Calculated properties

LuCrO4 (space group I41/amd), spins alternating (001) planes by DFT-HSE06 -> total magnetic moment per atom 0.0 μ_B/atom
BC2V6 (space group R-3), +0.5% biaxial strain in the (0001) plane by DFT (LDA) -> average DOS within approximately ±0.2 eV of the Fermi level 0.861 states/eV per atom